Relaxed structures from a DFT study of interstitial Au in InAl7N8 (Cm)

They can include metastable forms and reference structures, such as a clean host or a free molecule. Learned potentials proposed many of the starting structures, and made any amorphous part.

A periodic cell (Al28AuIn4N32, net moment 1 μB), relaxed in HSE06:
65
Lattice="-5.0701 6.3149 5.4776 5.0701 6.3149 -5.4776 -5.1002 6.3149 -5.4806" pbc="T T T"
Al -0.04 10.994 -8.11
N -0.727 9.403 -7.428
Al -2.605 9.437 -7.335
Al -2.534 12.596 -7.331
N -0.634 12.594 -7.289
Al -2.603 15.765 -7.333
In 0.001 9.267 -5.474
N 2.124 9.391 -5.463
N -3.218 9.52 -5.53
In -5.072 12.597 -5.474
N -2.967 12.597 -5.505
Al -0.007 12.596 -5.46
Al -5.095 15.746 -5.48
N -3.191 15.689 -5.515
N -2.899 6.294 -5.403
Al -1.116 6.342 -4.725
N -5.762 10.884 -4.562
Al -2.481 11.017 -4.602
N -0.607 11.083 -4.555
Al -2.484 14.17 -4.596
N -5.759 14.313 -4.561
Al 2.69 7.869 -4.518
N -5.552 8.006 -4.43
Al -2.891 8.071 -4.406
N -5.552 17.19 -4.421
N -1.056 8.061 -4.15
N 1.913 4.72 -2.761
N 1.915 7.851 -2.753
Al -5.079 10.977 -2.84
N -3.116 10.983 -2.802
Al 0.041 11 -2.811
Al -5.09 14.216 -2.837
N -3.118 14.195 -2.796
Al -0.014 4.676 -2.667
N -3.239 4.672 -2.592
Al -5.13 7.884 -2.629
N -3.271 7.89 -2.565
Al -0.016 7.911 -2.648
N -5.777 12.588 -2.253
N -0.512 12.599 -2.095
N -0.699 6.288 -1.973
N -5.797 9.486 -1.952
Al -2.36 12.578 -2.003
Al -7.6 12.6 -1.917
Al -2.484 3.094 -1.82
N -0.572 3.075 -1.812
Al -2.61 6.284 -1.785
Al -2.473 9.462 -1.82
N -0.559 9.507 -1.781
Au -4.397 12.719 -0.592
In -0.042 12.594 -0.059
Al -0.019 3.143 -0.02
N -3.134 6.282 0.041
N -2.952 9.493 0.015
In -5.061 9.592 -0.008
N -2.4 12.578 -0.029
Al -2.528 4.689 0.93
N -5.68 7.799 0.923
Al -2.527 7.878 0.927
Al -2.36 10.994 0.967
Al -7.89 10.838 1.052
N -6.04 10.917 1.246
N -3.153 4.693 2.733
Al -5.03 7.882 2.665
N -3.152 7.876 2.73

A periodic cell (Al28AuIn4N32, charge -1), relaxed in HSE06 with forces of up to 0.12 eV/Å left:
65
Lattice="-5.0701 6.3149 5.4776 5.0701 6.3149 -5.4776 -5.1002 6.3149 -5.4806" pbc="T T T"
Al -0.06 10.984 -8.227
N -0.715 9.452 -7.389
Al -2.608 9.451 -7.254
Al -2.493 12.631 -7.29
N -0.586 12.605 -7.331
Au -4.08 15.111 -5.895
N 1.917 6.348 -5.481
N 2.125 9.459 -5.488
N -2.868 12.588 -5.453
Al -0.057 12.556 -5.486
In -5.102 12.76 -5.456
In -5.065 18.782 -5.469
N -2.956 6.273 -5.435
Al 0.012 6.36 -5.422
In 0.026 9.439 -5.444
Al -5.108 9.462 -5.444
N -3.159 9.451 -5.417
N -5.71 7.932 -4.553
Al 2.588 7.884 -4.571
Al -2.53 7.87 -4.52
N -5.74 10.967 -4.529
Al -2.517 11.026 -4.528
N -0.648 11.13 -4.487
Al -2.335 14.159 -4.475
N -0.657 7.777 -4.432
N -5.97 17.254 -4.403
N -6.187 14.112 -4.209
N -3.197 4.691 -2.761
Al -5.082 7.836 -2.812
N -3.215 7.836 -2.753
N 1.989 7.879 -2.774
Al -5.085 11.098 -2.798
N -3.229 11.106 -2.766
Al -0.054 11.046 -2.738
Al -5.153 14.2 -2.712
N -3.174 14.216 -2.735
N 1.887 4.741 -2.61
Al 0.002 4.761 -2.626
Al -0.066 7.9 -2.624
N -5.569 9.462 -2.106
Al -7.422 9.521 -1.965
Al -2.711 9.481 -1.973
N -0.888 9.547 -2.025
N -0.778 6.279 -1.934
N -0.732 12.59 -1.922
Al -2.519 3.153 -1.844
N -0.611 3.153 -1.803
Al -2.636 6.277 -1.832
Al -7.571 12.609 -1.789
N -5.659 12.603 -1.761
Al -2.61 12.624 -1.831
N -3.229 6.224 -0.019
N -2.966 9.44 0.008
In -5.14 9.483 -0.032
N -7.3 9.586 0.022
Al -1.071 9.337 0.127
Al -2.515 4.73 0.912
Al -7.392 11.114 1.01
Al -2.735 11.135 1.032
N -5.504 7.71 1.064
Al -2.885 7.724 1.089
N -5.485 11.229 1.084
N -3.139 4.75 2.74
Al -5.112 7.852 2.868
N -3.266 7.852 2.944

A periodic cell (Al28AuIn4N32, charge -2, net moment 1 μB), relaxed in HSE06 with forces of up to 0.27 eV/Å left:
65
Lattice="-5.0701 6.3149 5.4776 5.0701 6.3149 -5.4776 -5.1002 6.3149 -5.4806" pbc="T T T"
N -1.189 11.203 -9.564
Al -0.05 11.047 -8.143
N -0.703 9.447 -7.388
Al 2.539 9.444 -7.317
Al -2.48 12.609 -7.296
N -0.565 12.664 -7.27
Al -2.627 9.445 -7.229
Au -4.347 15.774 -5.792
N 1.856 6.366 -5.523
Al -5.086 9.445 -5.452
N 2.15 9.445 -5.479
N -2.891 12.623 -5.455
Al -0.035 12.585 -5.479
In -5.042 12.964 -5.481
In -5.045 18.556 -5.478
N -3.137 9.445 -5.405
In 0.042 9.445 -5.415
Al 2.638 7.837 -4.601
N -5.657 7.868 -4.609
N -5.657 11.025 -4.61
N -0.649 7.726 -4.533
Al -2.515 7.854 -4.529
Al -2.515 11.037 -4.529
N -0.648 11.165 -4.532
Al -2.384 14.184 -4.545
N -6.246 14.021 -4.098
Al -5.046 7.829 -2.854
Al -5.046 11.062 -2.855
N -3.167 4.693 -2.753
Al 0.008 7.845 -2.785
N 1.985 7.828 -2.798
Al 0.008 11.043 -2.783
N -3.168 14.197 -2.755
N -3.176 7.844 -2.743
N -3.176 11.046 -2.743
Al -5.12 14.162 -2.666
Al -0.069 4.738 -2.587
N 1.78 4.725 -2.509
N -0.726 9.443 -2.322
N -5.593 9.446 -2.19
Al -7.457 9.442 -2.003
N -0.736 6.332 -1.933
Al -2.503 9.445 -1.937
N -0.736 12.558 -1.933
N -0.645 3.129 -1.793
Al -2.598 6.295 -1.842
N -5.639 12.544 -1.798
Al -7.553 12.593 -1.816
Al -2.598 12.596 -1.843
N -7.298 9.44 -0.095
In -5.124 9.444 -0.122
N -3.21 6.212 -0.042
N -7.961 12.582 0.024
Al -5.11 12.621 -0.005
N -2.939 9.447 0.054
Al -1.185 9.456 0.756
Al -2.432 4.736 0.877
Al -7.461 11.016 0.932
N -5.478 7.726 1.073
Al -2.949 7.678 1.097
N -5.476 11.164 1.072
Al -2.963 11.217 1.101
N -3.085 4.744 2.68
Al -5.135 7.836 2.889
N -3.285 7.849 2.963

A periodic cell (Al28AuIn4N32, net moment 1 μB), relaxed in HSE06 with forces of up to 0.10 eV/Å left:
65
Lattice="-5.0701 6.3149 5.4776 5.0701 6.3149 -5.4776 -5.1002 6.3149 -5.4806" pbc="T T T"
Al -0.06 11.002 -8.09
N -0.731 9.402 -7.41
Al -2.608 9.438 -7.316
Al -2.538 12.605 -7.315
N -0.637 12.607 -7.272
Al -2.61 15.767 -7.318
In 0.002 9.293 -5.463
Al -5.103 9.458 -5.467
N -3.2 9.516 -5.5
In -5.077 12.605 -5.453
N -2.972 12.605 -5.488
N -3.218 15.685 -5.51
N -2.904 6.282 -5.39
N 2.114 9.392 -5.445
Al -0.012 12.605 -5.444
Al -1.124 6.252 -4.729
Al -2.489 11.031 -4.581
Al -2.488 14.183 -4.585
Al 2.706 7.89 -4.494
N -5.765 10.887 -4.545
N -0.615 11.09 -4.537
N -5.767 14.32 -4.545
N -5.553 8.013 -4.405
Al -2.837 8.055 -4.403
N -5.557 17.195 -4.41
N -0.989 7.982 -4.202
Al -5.093 10.985 -2.821
N -3.122 11.005 -2.78
Al 0.035 11.004 -2.795
Al -5.086 14.225 -2.822
N -3.12 14.216 -2.784
N 1.911 4.722 -2.737
N 1.91 7.853 -2.743
N -3.268 4.681 -2.553
Al -0.022 4.669 -2.636
Al -5.116 7.893 -2.614
N -3.248 7.9 -2.569
Al -0.02 7.896 -2.648
N -5.783 12.611 -2.24
N -0.515 12.603 -2.08
Al -2.362 12.618 -1.987
N -0.703 6.286 -1.95
N -5.802 9.486 -1.933
Al -7.608 12.603 -1.907
Al -2.48 3.107 -1.802
N -0.567 3.07 -1.77
Al -2.612 6.289 -1.767
Al -2.486 9.477 -1.802
N -0.574 9.498 -1.79
Au -4.394 12.521 -0.575
Al -0.018 9.431 0.001
N -2.953 9.501 0.032
In -5.073 9.615 0.021
N -2.397 12.618 -0.013
In -0.045 12.606 -0.043
N -3.139 6.29 0.058
Al -2.532 4.694 0.943
N -5.684 7.803 0.94
Al -2.533 7.886 0.945
Al -2.378 11.016 0.979
Al -7.949 10.82 1.087
N -6.114 10.85 1.328
N -3.158 4.695 2.745
Al -5.034 7.889 2.684
N -3.159 7.882 2.747

A periodic cell (Al28AuIn4N32, charge +3), relaxed in HSE06:
65
Lattice="-5.0701 6.3149 5.4776 5.0701 6.3149 -5.4776 -5.1002 6.3149 -5.4806" pbc="T T T"
Al -1.038 11.091 -8.077
Al -2.579 15.787 -7.41
N -0.692 12.687 -7.264
Al -3.005 9.471 -7.157
N -1.096 9.472 -7.237
Al -2.618 12.823 -7.236
N -3.077 15.787 -5.574
Al 0.002 6.343 -5.48
In 0.062 9.472 -5.512
N 2.18 9.471 -5.499
Al 0.002 12.6 -5.48
In -5.076 6.289 -5.43
N -2.988 6.278 -5.433
In -5.076 12.655 -5.43
N -2.988 12.665 -5.433
Al -5.075 9.471 -5.293
N -3.204 9.472 -5.301
Al -2.376 14.216 -4.602
N -0.648 7.788 -4.513
Al -2.523 7.876 -4.513
Al 2.548 7.891 -4.539
N -5.76 7.962 -4.459
N -5.759 10.981 -4.46
Al -2.522 11.068 -4.512
N -0.647 11.156 -4.513
N -5.716 14.402 -4.417
N -5.717 17.171 -4.419
Au -4.256 15.785 -3.289
N -2.813 4.569 -2.75
Al 0.065 4.821 -2.752
Al -0.038 7.886 -2.776
N 1.858 7.919 -2.765
Al -0.038 11.057 -2.777
N -2.812 14.373 -2.751
N 2.045 4.837 -2.733
Al -5.088 7.885 -2.735
N -3.178 7.861 -2.717
Al -5.088 11.058 -2.735
N -3.178 11.082 -2.716
Al -6.11 14.167 -2.598
N -5.769 9.471 -2.026
Al -2.578 6.286 -1.852
N -0.67 6.322 -1.937
Al -2.529 9.471 -1.895
N -0.619 9.472 -1.891
N -0.669 12.621 -1.937
Al -2.576 12.658 -1.851
N -0.201 3.157 -1.776
Al -7.688 12.436 -1.758
N -5.762 12.57 -1.786
Al -2.113 3.157 -1.712
Al -0.018 9.471 -0.15
In -5.056 9.472 -0.096
N -2.952 9.472 -0.058
N -3.119 6.291 -0.025
N -3.119 12.652 -0.026
Al -2.614 7.893 0.828
Al -2.612 11.05 0.829
Al -2.521 4.737 0.939
Al -7.446 11.042 0.876
N -5.584 7.78 0.972
N -5.584 11.164 0.973
N -3.211 4.71 2.713
Al -5.006 7.809 2.726
N -3.025 7.791 2.743

A periodic cell (Al28AuIn4N32, charge -3), relaxed in HSE06 with forces of up to 0.18 eV/Å left:
65
Lattice="-5.0701 6.3149 5.4776 5.0701 6.3149 -5.4776 -5.1002 6.3149 -5.4806" pbc="T T T"
Al -0.055 11.057 -8.291
N -0.734 9.47 -7.551
Al -2.665 9.647 -7.625
Al 2.337 9.396 -7.296
Al -2.512 12.542 -7.286
N -0.581 12.596 -7.275
Al -2.557 15.751 -7.248
N -4.083 10.579 -6.487
In -4.855 6.632 -5.497
In -0.334 9.409 -5.454
In -4.959 12.437 -5.488
Al -5.06 15.768 -5.465
N 1.91 9.442 -5.444
N -2.843 12.7 -5.401
N -3.124 15.701 -5.427
Au -3.147 9.124 -5.31
N -5.693 14.246 -4.552
N -5.575 17.351 -4.629
Al 2.34 7.843 -4.476
Al -2.479 14.218 -4.485
N -0.395 7.595 -4.379
N -6.011 8.002 -4.365
N -5.934 10.929 -4.404
Al -2.328 11.208 -4.42
N -0.462 11.23 -4.384
Al -2.251 7.364 -4.231
N 2.095 4.901 -3.078
Al -5.139 14.177 -2.782
N -3.264 14.157 -2.754
N -3.234 4.682 -2.702
Al -5.141 7.879 -2.734
Al -5.121 10.997 -2.748
N -3.178 11.03 -2.708
Al 0.062 4.647 -2.578
N -3.193 7.759 -2.584
Al 0.054 7.798 -2.618
N 1.91 7.85 -2.586
Al 0.045 11.058 -2.631
N -0.929 3.002 -1.971
N -0.755 6.275 -1.932
Al -2.468 9.403 -1.911
N -5.736 9.452 -1.894
N -0.7 12.597 -1.918
N -0.552 9.43 -1.84
Al -7.541 12.622 -1.782
N -5.646 12.6 -1.825
Al -2.584 12.64 -1.846
Al -2.607 6.198 -1.724
Al -0.431 3.162 -0.119
N -2.843 9.452 -0.069
N -3.144 12.612 -0.084
Al -5.058 6.332 0.035
In -4.936 9.444 0.034
N -7.834 12.335 0.042
Al -5.037 12.483 0.036
N -3.148 6.282 0.063
Al -2.336 11.114 0.722
Al -2.455 7.853 0.887
Al -2.683 4.691 1.014
N -5.673 7.784 1.014
Al -7.532 10.853 1.025
N -5.654 11.05 1.097
N -3.14 7.877 2.675
Al -5.093 7.851 2.787
N -3.148 4.723 2.867

A periodic cell (Al28AuIn4N32, charge +2, net moment 1 μB), relaxed in HSE06:
65
Lattice="-5.0701 6.3149 5.4776 5.0701 6.3149 -5.4776 -5.1002 6.3149 -5.4806" pbc="T T T"
In -0.005 12.596 -10.91
Al -1.049 11.103 -8.179
Al -2.606 15.787 -7.365
N -1.08 9.472 -7.31
N -0.705 12.672 -7.289
Al -3.029 9.472 -7.202
Al -2.629 12.807 -7.236
Al -0.01 6.363 -5.503
N 1.922 6.366 -5.52
In 0.061 9.472 -5.533
N 2.191 9.472 -5.486
Al -0.009 12.58 -5.503
N -3.114 15.786 -5.5
N -2.982 6.277 -5.423
In -5.075 12.663 -5.433
N -2.982 12.666 -5.424
Al -5.043 9.472 -5.293
N -3.169 9.472 -5.324
Al -2.389 14.221 -4.565
N -0.642 7.803 -4.509
Al -2.516 7.876 -4.509
Al 2.555 7.895 -4.536
N -5.745 7.971 -4.467
N -5.745 10.972 -4.467
Al -2.516 11.068 -4.51
N -0.642 11.14 -4.509
N -5.862 14.344 -4.513
N -5.862 17.229 -4.514
Au -4.205 15.783 -2.954
Al 0.036 4.834 -2.766
Al -0.023 7.911 -2.761
N 1.87 7.925 -2.757
Al -0.023 11.033 -2.761
N -2.649 4.626 -2.711
N 2.022 4.843 -2.746
Al -5.094 7.884 -2.734
N -3.176 7.867 -2.714
Al -5.094 11.059 -2.734
N -3.176 11.077 -2.715
Al -6.12 14.155 -2.701
N -2.647 14.316 -2.712
N -5.796 9.472 -2.031
N -0.63 6.353 -1.939
Al -2.516 9.472 -1.882
N -0.629 12.59 -1.939
N -0.15 3.157 -1.773
Al -2.533 6.298 -1.843
N -0.604 9.472 -1.847
Al -7.699 12.451 -1.758
N -5.776 12.586 -1.811
Al -2.532 12.645 -1.843
Al -2.053 3.157 -1.692
In -5.093 9.472 -0.102
N -3.012 9.472 -0.075
N -3.148 6.262 -0.042
Al -0.052 9.472 -0.03
Al -2.659 7.876 0.788
Al -2.659 11.067 0.788
Al -2.514 4.733 0.941
N -5.583 7.763 0.945
Al -7.46 11.037 0.913
N -5.584 11.18 0.946
N -3.2 4.704 2.72
Al -5.035 7.794 2.712
N -3.048 7.786 2.732

A periodic cell (Al28AuIn4N32, charge +4, net moment 1 μB), relaxed in HSE06 with forces of up to 0.13 eV/Å left:
65
Lattice="-5.0701 6.3149 5.4776 5.0701 6.3149 -5.4776 -5.1002 6.3149 -5.4806" pbc="T T T"
Al -1.005 11.122 -8.159
N -0.52 9.491 -7.51
N -0.689 12.678 -7.254
Al -2.635 15.776 -7.274
Al -3.236 9.476 -7.184
Al -2.597 12.816 -7.185
Al 0.008 6.413 -5.491
N 1.9 6.412 -5.498
In 0.121 9.479 -5.517
N 2.228 9.476 -5.464
Al 0.031 12.536 -5.492
In -5.04 6.282 -5.4
N -2.949 6.262 -5.397
N -3.158 9.468 -5.35
In -5.055 12.702 -5.427
N -2.961 12.669 -5.391
Al -5.083 9.485 -5.251
N -2.803 15.771 -5.298
N -0.652 7.83 -4.506
Al -2.518 7.875 -4.516
Al 2.563 7.909 -4.5
Al -2.515 11.06 -4.51
N -0.643 11.127 -4.505
Al -2.223 14.13 -4.519
N -5.744 7.971 -4.445
N -5.728 11.013 -4.444
N -5.779 14.401 -4.44
Au -4.207 15.783 -3.623
N -2.813 4.549 -2.763
Al -0.033 11.02 -2.751
Al 0.054 4.855 -2.692
N -3.218 7.83 -2.733
Al -5.12 7.88 -2.718
Al -0.052 7.902 -2.746
N 1.852 7.922 -2.699
Al -5.108 11.069 -2.713
N -3.205 11.07 -2.719
N -2.587 14.236 -2.69
N 2.049 4.809 -2.639
Al -6.079 14.162 -2.625
Al -2.624 9.445 -2.003
N -5.802 9.475 -1.984
N -0.693 6.336 -1.916
N -0.708 9.466 -1.897
N -0.632 12.573 -1.9
N -0.178 3.16 -1.757
Al -2.595 6.27 -1.843
N -5.766 12.584 -1.78
Al -2.541 12.588 -1.794
Al -2.151 3.137 -1.705
Al -7.673 12.429 -1.72
In -5.08 9.472 -0.077
N -2.901 9.46 -0.06
Al -0.931 9.541 -0.087
N -3.113 6.238 -0.012
Al -2.789 7.827 0.889
Al -2.811 11.158 0.889
Al -2.489 4.716 0.983
N -5.409 7.737 0.989
N -0.92 11.031 0.976
Al -7.303 11.1 0.95
N -5.425 11.203 1
N -3.205 4.686 2.772
Al -5.047 7.771 2.782
N -2.99 7.824 2.817

A periodic cell (Al28AuIn4N32, charge +5), relaxed in HSE06 with forces of up to 0.26 eV/Å left:
65
Lattice="-5.0701 6.3149 5.4776 5.0701 6.3149 -5.4776 -5.1002 6.3149 -5.4806" pbc="T T T"
Al -0.997 11.126 -8.094
N -0.553 9.471 -7.476
Al -2.653 15.786 -7.294
Al -3.184 9.472 -7.179
N -0.682 12.692 -7.243
Al -2.59 12.837 -7.186
Al 0.029 6.398 -5.481
N 1.953 6.382 -5.486
In 0.125 9.471 -5.492
N 2.225 9.471 -5.467
Al 0.029 12.543 -5.482
In -5.05 6.273 -5.43
N -2.959 6.268 -5.399
In -5.049 12.67 -5.429
N -2.957 12.674 -5.399
Al -5.079 9.471 -5.266
N -3.152 9.471 -5.349
N -2.83 15.786 -5.292
N -0.646 7.811 -4.51
Al -2.514 7.875 -4.517
Al 2.574 7.913 -4.496
Al -2.514 11.067 -4.517
N -0.646 11.131 -4.511
Al -2.231 14.141 -4.532
N -5.735 7.95 -4.447
N -5.735 10.993 -4.447
N -5.749 14.374 -4.427
N -5.753 17.199 -4.429
Au -4.244 15.784 -3.607
N -2.843 4.566 -2.77
Al -0.054 7.897 -2.755
Al -0.054 11.046 -2.755
N -2.84 14.376 -2.771
Al 0.063 4.843 -2.689
N 2.091 4.809 -2.655
Al -5.114 7.883 -2.719
N -3.214 7.851 -2.729
N 1.848 7.923 -2.705
Al -5.115 11.06 -2.719
N -3.214 11.091 -2.73
Al -6.069 14.131 -2.617
N -5.814 9.471 -1.979
Al -2.618 9.471 -2.017
N -0.699 6.325 -1.921
N -0.705 9.472 -1.917
N -0.7 12.618 -1.922
N -0.198 3.157 -1.766
Al -2.605 6.294 -1.835
N -5.752 12.566 -1.765
Al -2.605 12.647 -1.835
Al -2.164 3.157 -1.707
Al -7.66 12.42 -1.708
In -5.069 9.474 -0.086
Al -0.914 9.469 -0.12
N -3.117 6.244 -0.01
N -2.862 9.471 -0.048
Al -2.815 7.821 0.903
Al -7.303 11.117 0.947
Al -2.803 11.121 0.903
Al -2.496 4.715 0.981
N -5.414 7.751 1.003
N -5.419 11.193 1.004
N -3.222 4.705 2.773
Al -5.009 7.785 2.789
N -2.98 7.818 2.823

A periodic cell (Al28AuIn4N32, charge +5), relaxed in DD-RSH-CAM with forces of up to 0.24 eV/Å left:
65
Lattice="-5.0701 6.3149 5.4776 5.0701 6.3149 -5.4776 -5.1002 6.3149 -5.4806" pbc="T T T"
Al -1.002 11.119 -8.098
N -0.544 9.471 -7.48
Al -2.643 15.786 -7.301
Al -3.206 9.471 -7.178
N -0.685 12.687 -7.247
Al -2.588 12.834 -7.186
Al 0.025 6.399 -5.48
N 1.951 6.381 -5.487
In 0.124 9.47 -5.492
N 2.227 9.471 -5.468
Al 0.025 12.542 -5.481
In -5.05 6.272 -5.427
N -2.956 6.267 -5.399
In -5.049 12.671 -5.427
N -2.954 12.675 -5.4
Al -5.081 9.471 -5.262
N -3.155 9.471 -5.349
N -2.815 15.786 -5.289
N -0.645 7.811 -4.508
Al -2.512 7.874 -4.518
Al 2.576 7.914 -4.498
Al -2.512 11.069 -4.518
N -0.646 11.131 -4.508
Al -2.23 14.142 -4.534
N -5.736 7.951 -4.445
N -5.736 10.991 -4.445
N -5.756 14.373 -4.427
N -5.76 17.2 -4.429
Au -4.235 15.784 -3.605
N -2.828 4.563 -2.772
Al -0.053 7.899 -2.753
Al -0.053 11.044 -2.754
N -2.826 14.378 -2.773
Al 0.057 4.847 -2.694
N 2.088 4.807 -2.655
Al -5.114 7.882 -2.72
N -3.213 7.852 -2.73
N 1.85 7.923 -2.703
Al -5.115 11.061 -2.72
N -3.214 11.09 -2.73
Al -6.075 14.139 -2.621
N -5.808 9.471 -1.982
Al -2.617 9.471 -2.015
N -0.698 6.326 -1.922
N -0.709 9.472 -1.91
N -0.699 12.616 -1.922
N -0.199 3.157 -1.767
Al -2.599 6.302 -1.832
N -5.756 12.571 -1.769
Al -2.6 12.639 -1.831
Al -2.163 3.156 -1.707
Al -7.658 12.423 -1.708
In -5.075 9.474 -0.081
Al -0.923 9.47 -0.111
N -3.12 6.245 -0.01
N -2.864 9.471 -0.045
Al -2.816 7.821 0.903
Al -7.303 11.116 0.945
Al -2.804 11.122 0.904
Al -2.494 4.714 0.98
N -5.418 7.746 1.001
N -5.422 11.198 1.003
N -3.22 4.705 2.774
Al -5.015 7.782 2.785
N -2.984 7.821 2.822

A periodic cell (Al28AuIn4N32, charge +4, net moment 1 μB), relaxed in DD-RSH-CAM with forces of up to 0.17 eV/Å left:
65
Lattice="-5.0701 6.3149 5.4776 5.0701 6.3149 -5.4776 -5.1002 6.3149 -5.4806" pbc="T T T"
Al -1.019 11.12 -8.165
N -0.512 9.498 -7.523
N -0.697 12.676 -7.255
Al -2.626 15.776 -7.282
Al -3.25 9.479 -7.183
Al -2.6 12.816 -7.182
Al 0.005 6.417 -5.492
N 1.892 6.414 -5.5
In 0.117 9.48 -5.524
N 2.227 9.475 -5.466
Al 0.031 12.534 -5.492
In -5.043 6.275 -5.393
N -2.947 6.258 -5.397
In -5.059 12.705 -5.424
N -2.96 12.671 -5.387
N -3.161 9.468 -5.349
N -2.785 15.768 -5.293
Al -5.083 9.484 -5.246
N -0.653 7.83 -4.504
Al -2.517 7.873 -4.516
Al 2.563 7.91 -4.502
Al -2.513 11.061 -4.509
N -0.643 11.128 -4.502
Al -2.216 14.127 -4.519
N -5.746 7.972 -4.445
N -5.729 11.011 -4.444
N -5.792 14.407 -4.442
Au -4.196 15.801 -3.63
N -2.794 4.542 -2.765
Al 0.049 4.859 -2.694
N -3.22 7.828 -2.734
Al -5.124 7.877 -2.719
Al -0.054 7.906 -2.744
N 1.851 7.923 -2.697
Al -0.031 11.016 -2.75
Al -5.11 11.071 -2.715
N -3.206 11.07 -2.718
N -2.54 14.211 -2.676
N 2.041 4.81 -2.635
Al -6.084 14.173 -2.631
Al -2.627 9.443 -2.004
N -5.797 9.475 -1.988
N -0.693 6.339 -1.918
N -0.715 9.467 -1.892
N -0.624 12.57 -1.9
N -0.179 3.159 -1.757
Al -2.592 6.271 -1.843
N -5.77 12.592 -1.785
Al -2.529 12.57 -1.782
Al -2.144 3.136 -1.701
Al -7.671 12.43 -1.719
In -5.085 9.47 -0.076
N -2.909 9.459 -0.063
Al -0.95 9.549 -0.08
N -3.114 6.238 -0.014
Al -2.781 7.828 0.886
Al -7.298 11.099 0.949
Al -2.821 11.162 0.889
Al -2.488 4.714 0.98
N -5.407 7.732 0.99
N -0.944 11.037 0.975
N -5.423 11.208 0.998
N -3.203 4.686 2.773
Al -5.036 7.766 2.78
N -2.99 7.827 2.817

A periodic cell (Al28AuIn4N32, charge +3), relaxed in DD-RSH-CAM:
65
Lattice="-5.0701 6.3149 5.4776 5.0701 6.3149 -5.4776 -5.1002 6.3149 -5.4806" pbc="T T T"
Al -1.045 11.089 -8.082
Al -2.58 15.787 -7.407
N -0.697 12.683 -7.266
Al -2.999 9.471 -7.157
N -1.095 9.472 -7.247
Al -2.619 12.822 -7.235
N -3.076 15.787 -5.569
Al -0.002 6.346 -5.48
In 0.056 9.472 -5.514
N 2.18 9.471 -5.5
Al -0.001 12.598 -5.48
In -5.078 6.291 -5.429
N -2.987 6.277 -5.434
In -5.078 12.654 -5.429
N -2.987 12.666 -5.434
Al -5.073 9.471 -5.293
N -3.203 9.472 -5.303
Al -2.372 14.213 -4.603
N -0.649 7.787 -4.51
Al -2.523 7.874 -4.513
Al 2.551 7.894 -4.538
N -5.759 7.966 -4.457
N -5.758 10.977 -4.457
Al -2.522 11.069 -4.511
N -0.649 11.156 -4.51
N -5.719 14.4 -4.417
N -5.72 17.173 -4.419
Au -4.247 15.785 -3.285
N -2.799 4.566 -2.753
Al 0.063 4.821 -2.754
Al -0.037 7.887 -2.776
N 1.86 7.919 -2.763
Al -0.036 11.056 -2.776
N -2.798 14.376 -2.754
N 2.045 4.836 -2.733
Al -5.092 7.885 -2.734
N -3.18 7.861 -2.717
Al -5.092 11.057 -2.734
N -3.18 11.083 -2.716
Al -6.117 14.169 -2.603
N -5.771 9.471 -2.026
Al -2.573 6.288 -1.85
N -0.668 6.323 -1.94
Al -2.528 9.471 -1.893
N -0.618 9.472 -1.886
N -0.667 12.62 -1.94
Al -2.572 12.655 -1.85
N -0.204 3.158 -1.776
Al -7.688 12.437 -1.758
N -5.767 12.575 -1.789
Al -2.112 3.157 -1.712
In -5.058 9.472 -0.093
N -2.954 9.472 -0.057
Al -0.025 9.471 -0.142
N -3.119 6.289 -0.026
N -3.12 12.653 -0.026
Al -2.615 7.894 0.826
Al -2.613 11.05 0.828
Al -2.519 4.733 0.94
Al -7.442 11.045 0.875
N -5.584 7.776 0.971
N -5.584 11.168 0.971
N -3.21 4.71 2.715
Al -5.007 7.809 2.724
N -3.026 7.792 2.743

A periodic cell (Al28AuIn4N32, charge +2, net moment 1 μB), relaxed in DD-RSH-CAM:
65
Lattice="-5.0701 6.3149 5.4776 5.0701 6.3149 -5.4776 -5.1002 6.3149 -5.4806" pbc="T T T"
In -0.008 12.596 -10.908
Al -1.06 11.099 -8.18
Al -2.606 15.787 -7.364
N -1.082 9.472 -7.316
N -0.71 12.667 -7.291
Al -3.028 9.472 -7.199
Al -2.629 12.808 -7.235
Al -0.011 6.364 -5.503
N 1.922 6.366 -5.521
In 0.054 9.472 -5.535
N 2.191 9.472 -5.49
Al -0.011 12.579 -5.503
N -3.112 15.786 -5.495
N -2.981 6.276 -5.424
In -5.078 12.663 -5.431
N -2.981 12.668 -5.424
Al -5.042 9.472 -5.292
N -3.171 9.472 -5.323
Al -2.384 14.218 -4.565
N -0.643 7.801 -4.507
Al -2.516 7.874 -4.509
Al 2.557 7.898 -4.537
N -5.746 7.974 -4.465
N -5.745 10.969 -4.465
Al -2.516 11.07 -4.509
N -0.643 11.142 -4.507
N -5.866 14.345 -4.51
N -5.866 17.228 -4.51
Au -4.197 15.783 -2.961
Al 0.035 4.836 -2.767
Al -0.022 7.91 -2.762
N 1.871 7.926 -2.757
Al -0.022 11.033 -2.762
N -2.631 4.628 -2.712
N 2.021 4.843 -2.745
Al -5.098 7.884 -2.734
N -3.178 7.866 -2.714
Al -5.098 11.06 -2.733
N -3.178 11.078 -2.714
Al -6.132 14.159 -2.702
N -2.629 14.315 -2.712
N -5.796 9.472 -2.031
N -0.627 6.354 -1.941
Al -2.518 9.472 -1.882
N -0.626 12.589 -1.941
N -0.152 3.157 -1.772
Al -2.528 6.3 -1.842
N -0.605 9.472 -1.847
Al -7.7 12.45 -1.757
N -5.781 12.591 -1.813
Al -2.527 12.643 -1.842
Al -2.051 3.157 -1.694
In -5.093 9.472 -0.099
N -3.012 9.472 -0.076
N -3.147 6.263 -0.043
Al -0.062 9.472 -0.027
Al -2.656 7.878 0.787
Al -2.656 11.066 0.786
Al -2.513 4.73 0.94
N -5.581 7.76 0.945
Al -7.455 11.04 0.912
N -5.582 11.184 0.946
N -3.199 4.703 2.721
Al -5.036 7.793 2.711
N -3.049 7.786 2.733
